DFT results

## sphalerite (zinc sulfide), missing sulfur atom, charge state -2
r2SCAN results
remark: such values missed their lab check, which had only other elements
Zn 2p core-electron binding energy shift ΔCEBE referenced to defect-free bulk (initial-state model, mean of 4 atoms at a distance of 1.9 Å from the defect centre): -1.20 eV
S 2p core-electron binding energy shift ΔCEBE referenced to defect-free bulk (initial-state model, mean of 4 atoms at a distance of 3.6 Å from the defect centre): -0.85 eV
S 2p core-electron binding energy shift ΔCEBE referenced to defect-free bulk (initial-state model, mean of 8 atoms at a distance of 3.9 Å from the defect centre): -0.93 eV